Crystal  Case  Theory  Remark  Voronoi volume of the Si solute [Å³]
Si substituting for Ru at the coincidence interface of RuAl(110) with Si-terminated 3C-SiC(111)  most favorable segregation site, 1 solute per 1.64 nm², supercell with 13:20 surface cells, rotation angle 16.1°, in-plane strains in SiC of 0.8% and -1.3%  r2SCAN meta-GGA  an idealized interface, with no sites tried inside the SiC; the host has moments that may be an artifact  14.3